BaPd2CSe [P4mm], +1% biaxial strain in the (100) plane | DFT-PBEsol | computed band gap: 0.00 eV